First-principles data

compound  system  method  remark  E<sub>ads</sub> of the molecule (negative = bound) [eV]
methylated amorphous SiO<sub>2</sub> with 2.8 × 10¹⁴ Si-CH<sub>3</sub>/cm² and 1.4 × 10¹⁴ OH/cm² (SiOCH model)  isopropoxodimethylaluminium adsorbed, 1.45 nm² supercell  ωB97M-V//r²SCAN+rVV10  not checked against measurements; one patch of a glass that a learned potential made; the slab may have a lower form  -1.58
pristine TiN(100)  H2O adsorbed on a full inhibitor layer of 3-hexyne (bound by hexyne → C6H9* + ½ H2; 2.8 per nm²), 1.78 nm² supercell  RPBE//r²SCAN+rVV10  r2SCAN+rVV10 missed its lab check on layers' densities and losses  -0.11
W (110), bare  methoxo(methyl)bis(methylcyclopentadienyl)hafnium adsorbed on a full inhibitor layer of bis(dimethylamino)dimethylsilane (bound by SiMe2(NMe2)2 → SiC4H12N* + C2H6N*; 1.3 per nm²), less one molecule per cell,, 1.48 nm² supercell  rev-vdW-DF2//r²SCAN+rVV10  not checked against measurements  -1.49
Cu (111), bare  pivalic acid adsorbed, 0.88 nm² supercell  rev-vdW-DF2//r²SCAN+rVV10  this method missed its lab check on desorption  -0.59
bare Ru(0001)  bis(ethylcyclopentadienyl)ruthenium adsorbed on a full inhibitor layer of 1,2,4-triazole (bound by triazole → C2H3N3*; 3.8 per nm²), less one molecule per cell,, 1.57 nm² cell  optB88-vdW//r²SCAN+rVV10  not checked against measurements  -1.21
amorphous Si3N4 with 4.3 NH2 and 4.3 NH per nm²  (cyclopentadienyl)tris(dimethylamido)hafnium adsorbed on a full inhibitor layer of trichloro(propyl)silane (bound by Si(nPr)Cl3 + H* → SiC3H7Cl2* + HCl; 2.6 per nm²), 1.16 nm² cell  optB88-vdW//r²SCAN+rVV10  not checked against measurements; one patch of a glass that a learned potential made; the slab has a lower form  -1.08
Mo (110), bare  isopropoxodimethylaluminium adsorbed, 1.12 nm² supercell  rev-vdW-DF2//r²SCAN+rVV10  this method missed its lab check on desorption  -2.50
amorphous Ta<sub>2</sub>O<sub>5</sub> with 4.7 OH per 100 Å² of surface  MoOF4 adsorbed, 1.27 nm² supercell  HSE06-D3(BJ)//r²SCAN+rVV10  not checked against measurements; includes a surface proton's move; one patch of a glass that a learned potential made; the slab has a lower form  -1.81
amorphous Al<sub>2</sub>O<sub>3</sub> with 7.2 OH per 100 Å² of surface  bis(ethylbenzene)molybdenum adsorbed on a full inhibitor layer of acetylacetone (enol) (bound by Hacac + OH* → C5H7O2* + H2O; 3.6 per nm²), less one molecule per cell,, 1.11 nm² supercell  HSE06-D3(BJ)//r²SCAN+rVV10  not checked against measurements; crowded by its periodic images; one patch of a glass that a learned potential made; the slab has a lower form  -0.80
amorphous HfO2 with 6.7 OH per nm²  tetrakis(dimethylamido)hafnium adsorbed on a full inhibitor layer of 1,2,4-triazole (bound by triazole + OH* → C2H2N3* + H2O; 4.2 per nm²), less one molecule per cell,, 1.19 nm² cell  ωB97M-V//r²SCAN+rVV10  not checked against measurements; one patch of a glass that a learned potential made  -1.34
amorphous WO3 with 4.1 OH per nm² (a model of tungsten's native oxide)  RuO4 adsorbed, 1.46 nm² cell  rev-vdW-DF2//r²SCAN+rVV10  not checked against measurements; one patch of a glass that a learned potential made  -0.49
amorphous TiO2 with 4.1 OH per nm²  MoO2Cl2 adsorbed on a full inhibitor layer of (dimethylamino)trimethylsilane (bound by SiMe3(NMe2) + H* → SiC3H9* + C2H7N; 3.4 per nm²), less one molecule per cell,, 1.46 nm² cell  r²SCAN+rVV10  not checked against measurements; one patch of a glass that a learned potential made  -0.84